At the r²SCAN level, Sb on Cu's site in amorphous Cu50Zr50 (mean over sites) (remark: this method missed its lab check; a learned potential made the glass; only 1 site gave a value; sites were chosen for an easy hop of the host's atom) shows an activation energy of the vacancy hop relative to Cu's own (barrier difference less binding) of 0.06 eV.
At the PBEsol (partly with r2SCAN force constants) + T-matrix and Boltzmann transport level, the H_As defect in zinc-blende AsIn (F-43m) (neutral, off-site H, vacancy–interstitial-like, defect concentration 1×10²⁰ cm⁻³) (remark: the same calculation in r2SCAN missed its lab check; from a small supercell, whose images affect the defect strongly; the host's gap nearly or wholly closes in this functional; rough, as a distortion around the defect is nearly unstable) shows a lattice thermal conductivity at 300 K (free paths limited by boundaries to 20 nm) of 2.11 W/(m K), a lattice thermal conductivity at 300 K (free paths limited by boundaries to 100 nm) of 3.41 W/(m K) and a lattice thermal conductivity at 300 K (free paths limited by boundaries to 1000 nm) of 5.39 W/(m K).
According to r2SCAN+rVV10, the band of the symmetric C-H stretch of CH3 bonded to Si (3 modes per cell) at the reacting site after the step O-H* + SiMe3(NMe2) → O-SiMe3* + HNMe2 on hydroxylated alpha-Al2O3 (1-102) carrying 4.1 × 10¹⁴ terminal and 4.1 × 10¹⁴ bridging OH per cm² (A_cell = 1.2 nm²) (remark: such values missed their lab check in r2SCAN+rVV10; the product may have lower forms) has a harmonic wavenumber of the band's lowest mode of 2968 cm-1 and a harmonic wavenumber of the band's highest mode of 3002 cm-1.
According to r2SCAN on HSE06 geometries, the Os_Al defect in wurtzite AlN (P63mc) (charge +2, spin 1/2, about Cs symmetry, nucleus: Os with 4 N at 1.87 to 2.01 Å, part of the defect and with the most spin) has a net spin on the atom (in its Voronoi cell) of 0.618 electrons.
According to r²SCAN, a Zn atom (with a share of the trapped electrons; neighbours O at 1.92, 2.03 and 2.09 Å; nearest metal Zn at 2.58 Å; 1.6 Å from the defect) at an O vacancy (charge 0; the missing O was bonded to 3 In and 2 Zn; nearest metals Zn at 1.6 Å, In at 1.9 Å, In at 2.4 Å, Zn at 2.4 Å and In at 2.7 Å) in amorphous ternary oxide containing indium and zinc in a mole ratio of 1 to 2 (remark: not checked against measurements; a learned potential made the glass; includes a lasting rearrangement of the glass; with the core hole its sign may differ) has an initial-state Zn 1s binding-energy shift (relative to its element's mean in the defect-free film) of 0.60 eV and an initial-state Zn 1s binding-energy shift (relative to the same atom without the defect) of 0.56 eV.
According to harmonic transition-state theory on RPBE//rev-vdW-DF2, the reaction SiH4* + Cl* → SiH3* + HCl* on Si-terminated Mo3Si(110) precovered with 8.9 Cl per nm² (1.35 nm² cell) (remark: the layer rearranges into a higher form than its reference, and a lower one may exist) has a log10 of the forward rate constant in s⁻¹ (200 °C, per site at unit coverages) of -21.2, a log10 of the forward rate constant in s⁻¹ (300 °C, per site at unit coverages) of -15.8, a log10 of the forward rate constant in s⁻¹ (400 °C, per site at unit coverages) of -11.9 and a log10 of the backward rate constant in s⁻¹ (300 °C, per site at unit coverages) of -9.7.
At the HSE06 + one-dimensional multiphonon theory level, P on Ge's site next to a vacancy of Si in zinc-blende SiGe (F-43m) (an ordered alloy, net spin 2 μB at charge -1 and 1 μB at charge -2) (remark: the spin is unsure; from an extrapolated curve; such values missed their lab check badly, and real capture can be far faster) shows a direct multiphonon capture cross-section at 300 K (electron capture at charge -1) of 1.5e-16 cm², a direct multiphonon capture cross-section at 150 K (electron capture at charge -1) of 5.5e-17 cm², a direct multiphonon capture cross-section at 450 K (electron capture at charge -1) of 2.1e-16 cm², a direct multiphonon capture coefficient at 300 K (electron capture at charge -1) of 3e-09 cm³/s and an activation energy of the capture cross-section near 300 K (electron capture at charge -1) of 0.03 eV.
According to RPBE on rescaled r2SCAN geometries, chlorine trapped by the aluminum vacancy in Al3Ni2 (P-3m1) (energetically most favorable Al site) (remark: not checked against measurements; the lowest interstitial has a host atom off its site, which may take a high barrier to reach; in the undisturbed crystal it would dissolve less, bind to vacancies much more strongly and perhaps move faster; includes the vacancy's move to another kind of site) has a log10 of the vacancies per host atom needed to trap half of the Cl (100 °C) of -29.9, a log10 of the vacancies per host atom needed to trap half of the Cl (400 °C) of -16.8 and a log10 of the vacancies per host atom needed to trap half of the Cl (800 °C) of -10.7.
According to HSE, a near-interface H interstitial at Al2SiO5 on GaN(0001) (interface 2: Al2SiO5 on the (000-1) N-terminated face of GaN, site 5.1 Å into the GaN, bonded to 1 N at q = +1, to 3 Ga at q = -1) (remark: one site in one model) has a net spin moment (charge state -1) of 0.00 μB, a length of the H atom's shortest bond, to Ga (charge state -1) of 1.787 Å and an intrinsic atomic orbital (IAO) charge of the H atom (charge state -1) of -0.24 e.
At the rev-vdW-DF2 level, the band of the bend of OH bonded to two Hf (the 4th highest in wavenumber of 4 such; one mode per cell) at the reacting site after the step O-H* + SiCl4 → O-SiCl3* + HCl on hydroxylated m-HfO2(-111) (2.3 terminal OH and 2.3 μ-OH per nm²) (A_cell = 1.3 nm²) (remark: such values missed their lab check in r2SCAN+rVV10; the product may have lower forms) shows a harmonic wavenumber of 750 cm-1.
At the GGA-PBEsol level, the amorphous phase of Co50W50 (melt-quenched, aligned starting moments) (remark: a learned potential made the glass) shows a rough share of the projected density of states at the Fermi level (on Co) of 63 % and a rough share of the projected density of states at the Fermi level (on W) of 37 %.
At the HSE06 on r2SCAN geometries level, a Zn atom (bonded to 4 O; 3.82 Å from the defect) at an O vacancy with one H 2.4 Å away (charge -1; as H on metal; the missing O was bonded to 1 In, 1 Ga and 2 Zn; the metals nearest to the vacant site are Zn at 1.5 Å, Zn at 1.6 Å, In at 2.0 Å, Ga at 3.0 Å and Ga at 3.6 Å) in amorphous In-Ga-Zn oxide (In:Ga:Zn = 1:1:2) (remark: such values missed their lab check; a learned potential made the glass; it may ionize in a larger cell; metals trap two of the electrons, and in HSE06 such forms are almost never as stable as charge +1; includes a lasting rearrangement of the glass) shows a quadrupole coupling C_Q of ⁶⁷Zn of -20.5 MHz.